1. reaction Ni(EtCp)2* → Ni(EtCp)* + (EtCp)* on Al/Ni-terminated NiAl(110) precovered with 1.8 CH3CH(CH2)CH3 per nm², 1.64 nm² of surface per periodic cell: rev-vdW-DF2 (remark: this method missed its lab check on clean surfaces' barriers; DFT didn't follow the whole path; it binds differently on the clean surface; the clean surface's value is doubtful) energy of the transition state less that on the clean surface, both relative to the gas 0.07 eV
2. pristine MgO(100), ordered monolayer of the sulfonic acid C18H38O3S (R-SO3H → RSO3* + H*, R = octadecyl, H* on a surface anion), grafting density 3.25 molecules/nm², 2 per simulation cell: optB88-vdW on rev-vdW-DF2 geometries (remark: this kind of calculation missed its lab check; such changes were mostly too negative) change in work function on coating (the step in the vacuum level, with no band bending) 1.01 eV
3. In-Ga-Zn oxide (amorphous, 5:1:3 metal atomic ratio), Zn atom (bonded to 4 O; 3.25 Å from the defect) at an O vacancy (charge +2; the missing O was bonded to 2 In and 1 Ga; nearest metals In at 1.4 Å, In at 2.5 Å, Zn at 2.9 Å, Ga at 3.0 Å and Zn at 3.3 Å): r2SCAN (remark: not checked against measurements; a learned potential made the glass; includes a lasting rearrangement of the glass; without the cell's charged background, about 0.2 eV higher per unit of positive charge; with the core hole its sign may differ) initial-state Zn 1s binding-energy shift (relative to its element's mean in the defect-free film) 0.30 eV, initial-state Zn 1s binding-energy shift (relative to the same atom without the defect) 0.15 eV
4. amorphous In-Ga-O with In:Ga = 1:2, O atom (neighbours Ga at 1.83 Å (which has 4 O), In at 2.06 Å (5 O), In at 2.15 Å (5 O)), pristine, quenched model 5: r²SCAN ΔSCF (remark: not checked against measurements; a learned potential made the glass) core-level O 1s binding-energy shift (relative to its element's mean in the defect-free film) 0.22 eV